First-principles data

DFT (PBEsol) gives BaCaZrTiO<sub>6</sub> [No. 216] (remark: doubtful: the cell and its end members may not have kept one structure) an energy of mixing from Ba2ZrTiO6 and Ca2ZrTiO6 in the Fm-3m structure of 9.358 meV/atom.